First-principles data

With TASK, we obtain for Ga replacing Hf near the interface of an amorphous HfO2 layer on amorphous InGaZn4O7 (interface 2, depth 2.1 Å into a-HfO2, 8 oxygen neighbors) (remark: one site in one model; the glass itself may hold the carrier; involves a charge at which the stack's own anions bond to each other; the same calculation in HSE06 missed its lab check) a +2/+1 trap level above the valence band edge of amorphous InGaZn4O7 of 0.20 eV and a +1/-1 trap level above the valence band edge of amorphous InGaZn4O7 of 0.96 eV.